With anisotropic Eliashberg theory in r2SCAN, we obtain for Sc₃O₂S₂ [C2/m, #12] an anisotropic Eliashberg Tc with the r2SCAN functional (incl. SOC correction, if any) of 4.2 K.

Calculations on CdGa₄ON₄ [P6₃mc, #186] with DD-r2SCANH with spin-orbit coupling yield a calculated band gap of 2.63 eV.

With r2SCAN+U, we obtain for Hf₂MoO₆ [Pbcn, #60] a calculated band gap of 1.56 eV.

With r2SCAN meta-GGA, we obtain for HgGa2SiSb4 [I-42m] a magnetic moment per atom of 0.00 μB per atom.

With r2SCAN+rVV10, we obtain for SnGeS₂ [P2₁, #4] a magnetic moment per atom of 0.00 μB per atom.

With DFT (PBEsol), we obtain for CuAg2Zn3 [P4/mmm] a D_calc of 9.26 g cm⁻³, an E_hull (compound itself excluded from the hull) of 16 meV atom⁻¹ and a density of states at the Fermi level of 0.25 per eV per atom.

Calculations on Ni₅Si₃ [C2/c, #15] with r2SCAN meta-GGA yield a degree of current spin polarization (negative when minority-spin dominated) of 0.00 %, a smallest principal plasma frequency of 3.45 eV, a ħω_p (largest principal component) of 3.64 eV, a resistivity–MFP product of 14.1 10⁻¹⁶ Ω m², a resistivity × electron MFP, best axis of 13.5 10⁻¹⁶ Ω m² and a ρ × λ (worst-case axis) of 14.7 10⁻¹⁶ Ω m².

With G0W0@r2SCAN, we obtain for Pd2HfS6 [P3m1] an electron Fermi-surface complexity factor from one-shot GW of 8, a G₀W₀ conduction-band effective mass in the light-mass direction of 0.45 m_e, a me* (G0W0, heaviest direction) of 2.16 m_e, an assured electron complexity factor (G0W0) of 7.5 and an assured G0W0 electron DOS effective mass of 2.33 m_e.

Calculations on HgBeTe2 [I-42d] with HSE06+D3 yield a magnetic moment per atom of 0.00 μB per atom.

With AMSET without the carriers' screening of phonons (r2SCAN's bands fitted to HSE06's, with spin-orbit coupling), we obtain for CdZnSb₂ [P2₁/c, #14] (temperature: 600, bands: hse06, carriers: electrons, doping: 19) an AMSET thermopower at n = 10¹⁹ cm⁻³ and T = 600 K of -330 uV/K, a (S²σ)_max (n-type, T = 600 K, AMSET) of 76.7 μW/(cm K²), an n-type PF_max at 600 K (AMSET, best axis) of 85.4 μW/(cm K²), a best-to-worst-axis S²σ ratio at 600 K from AMSET, at the electron concentration that maximizes the best-axis S²σ of 1.2 and a peak n-type ZT at 600 K with an assumed lattice thermal conductivity of 1.99.

Calculations on Be4SeS3 [P-43m] (temperature: 300) with HSE06 hybrid DFT yield a κph at 300 K along the most thermally conductive direction, from the BTE at the HSE06 level of 78.06 W/(m·K), an average isotopically pure lattice thermal conductivity at 300 K (BTE, HSE06) of 94.83 W/(m·K), a fractional four-phonon scattering rate Γ4/Γ_tot of heat-carrying phonons at 300 K from the HSE06 Boltzmann transport equation (BTE) of 3.9 %, a mean free path above which phonons carry half of the heat at 300 K (Boltzmann transport, HSE06) of 277.1 nm, a κph(300 K) along a from HSE06 Boltzmann transport calculations of 78.06 W/(m·K) and a κ_lat along the b axis at 300 K from the phonon Boltzmann equation in HSE06 of 78.06 W/(m·K).

Calculations on PdPt2Se3 [Pccm] with HSE06 hybrid DFT yield a calculated band gap of 0.48 eV.